DFT results

Within HSE06+D3, monoclinic C₂N₄O₄S₃ (C2/c, No. 15) is found to have an electron effective mass of 3.03 electron masses.
Within HSE06, orthorhombic SnNi₃Y₃ (Cmcm, No. 63) is found to have a calculated band gap of 0.0 eV.
orthorhombic Al₂In₃B₃P₈ (P222, No. 16) ((010) plane strained biaxially by -1%) was studied in PET-OMAD-S+D3(BJ) (machine-learned potential), where its energy relative to the unstrained cell equals 1.614 meV/atom and its mean in-plane stress, positive in tension equals -1.506 GPa.
monoclinic Ga₂K₂As₃ (P2₁/c, No. 14) was studied in PBEsol, where its electron effective mass equals 0.16 electron masses.